A neutral Ni vacancy (site 1 of 2) in Ni2CuAl3 (space group P21/m) (24-atom cell) was studied in LDA, where its density of states within about 0.4 eV of the Fermi energy equals 0.299 states/eV per atom.